When Ag4AuZn8 in Pmm2 is calculated with r²SCAN, the electronic density of states at the Fermi level N(E$_F$) is 0.21 per eV per atom.
We ran r2SCAN+rVV10 on Ba3As in R-3m and found that its electronic density of states at the Fermi level N(E$_F$) is 0.19 per eV per atom.
When AgCa$_2$Cu in #11 is calculated with r²SCAN, the electronic density of states at the Fermi level N(E$_F$) is 0.57 per eV per atom.
When Ir$_5$Zn in #123 is calculated with r²SCAN, the electronic density of states at the Fermi level N(E$_F$) is 0.90 per eV per atom.
We ran r²SCAN on AuMg$_3$Zn$_2$ in #123 and found that its electronic density of states at the Fermi level N(E$_F$) is 0.29 per eV per atom.
We ran r²SCAN on Rh2Sb in Fm-3m and found that its electronic density of states at the Fermi level N(E$_F$) is 0.40 per eV per atom.
When Ag$_2$LaSi$_2$ in #129 is calculated with r²SCAN, the electronic density of states at the Fermi level N(E$_F$) is 0.32 per eV per atom.
We ran r²SCAN on HfIrPtCu in Pmmm and found that its electronic density of states at the Fermi level N(E$_F$) is 0.18 per eV per atom.